Calculated properties

crystal  system  theory  remark  C-H bond distance [angstrom]  C-Pt bond distance [angstrom]  height h above the top non-H atom of the adsorbate-free slab [angstrom]
W(110) (clean surface)  C atom (bonded to 3 H and Pt; one of 2 alike) of intact adsorbed Pt(MeCp)Me3, surface coverage 0.88 nm⁻²  r2SCAN+rVV10  partly dissociated, with a bond stretched by over 18%; at best metastable, as a reacted form is lower  1.09  2.13  3.8